Calculated properties

At the DD-RSH-CAM level, a Ge substitutional on Ta in B-tantala in C2/c (remark: this charge state isn't settled) shows a nearest-neighbor Ge-O distance (charge state +1) of 1.76 Å, an off-center displacement of Ge (charge state +1) of 0.22 Å, a nearest-neighbor Ge-O distance (charge state 0) of 1.85 Å, an off-center displacement of Ge (charge state 0) of 0.21 Å, a nearest-neighbor Ge-O distance (charge state -1) of 1.81 Å and an off-center displacement of Ge (charge state -1) of 0.11 Å.

At the HSE level, oxygen interstitial defect in a-In-Zn-O, In/Zn = 1/3 (at a site where it rests at charge 0 as a peroxide ion, with O bonded to Zn at 2.12 Å, In at 2.16 Å, and O bonded to Zn at 1.99 Å, Zn at 2.04 Å, Zn at 2.13 Å) (remark: a learned potential made the glass; not checked against measurements, and a related check on crystals missed; a single hole may be bound too weakly; one site in one model) shows an effective two-electron correlation energy (U_eff) of -0.51 eV.